Within DFT (PBE), PbCdSe2 in R3m is found to have a density of 5.729 g/cm³, a mean distance to the nearest neighbour of 2.782 Å, a lattice constant a of 4.431 Å, a lattice constant c of 48.86 Å and a mean distance from the Se site to its first shell of neighbours of 2.818 Å.
HfPtAl2 in Pmc2_1 was studied in DFT (PBEsol), where its density equals 10.73 g/cm³, its mean distance to the nearest neighbour equals 2.702 Å, its lattice constant a equals 4.461 Å, its lattice constant b equals 5.875 Å, its lattice constant c equals 5.050 Å and its mean distance from the Hf site to its 12 nearest neighbours equals 2.897 Å.
AgSe in C2/c was studied in DFT (PBEsol), where its density equals 7.283 g/cm³, its mean distance to the nearest neighbour equals 2.529 Å, its lattice constant a equals 6.421 Å, its lattice constant b equals 4.346 Å, its lattice constant c equals 6.421 Å and its β of the conventional cell equals 108.0 °.
3C-SiC (+0.75% (110) biaxial strain) was studied in DFT (PBE), where its density equals 3.130 g/cm³, its mean distance to the nearest neighbour equals 1.901 Å, its shortest distance from C to its first shell of neighbours equals 1.901 Å, its longest distance from C to its first shell of neighbours equals 1.908 Å and its strain normal to the (110) plane equals -0.201 %. Experiment gives unstrained SiC (3C, F-43m) a density of 3.22 g/cm³ (300 K).
Within DFT (PBEsol), hexagonal CdTe in P6_3mc is found to have a density of 5.884 g/cm³, a mean distance to the nearest neighbour of 2.801 Å, a lattice constant a of 4.569 Å, a lattice constant c of 7.494 Å and a mean distance from the Cd site to its 4 nearest neighbours of 2.802 Å. As measured, CdTe (P63mc) has a density of 5.9 g/cm³ (wurtzite, 300 K) and a = 4.57, c = 7.47 Å (hexagonal).
Ca2FeNbO6 in P4/mmm was studied in DFT (PBEsol), where its density equals 4.655 g/cm³, its mean distance to the nearest neighbour equals 2.042 Å, its lattice constant a equals 3.881 Å, its lattice constant c equals 7.695 Å and its mean distance from the Ca site to its 12 nearest neighbours equals 2.748 Å.
Within DFT (PBE), Ba2SnO4 in I4/mmm is found to have a density of 6.335 g/cm³, a mean distance to the nearest neighbour of 2.263 Å, a lattice constant a of 4.224 Å, a lattice constant c of 13.44 Å and a mean distance from the Sn site to its 6 nearest neighbours of 2.106 Å. When it is measured, a = 4.13, c = 13.27 Å. When Ba2SnO4 (I4/mmm) is measured, the density is 6.4 g/cm³ (nanostructure, experimental, nanocrystalline powder, hydrostatic in toluene).
PbCaNb2O6 in P4/mmm was studied in DFT (PBEsol), where its density equals 6.811 g/cm³, its mean distance to the nearest neighbour equals 2.158 Å, its lattice constant a equals 4.005 Å, its lattice constant c equals 8.043 Å and its mean distance from the Pb site to its 12 nearest neighbours equals 2.882 Å.